{"compound": "W2CoRuCu3Ni", "space_group": "C2/m", "method": "DFT-r2SCAN", "remark": "doubtful: the cell and its end members may not have kept one structure", "alloy formation enthalpy from the Fmmm parent compounds W2Ru2Cu3Ni and W2Co2Cu3Ni [meV per atom]": -13.54}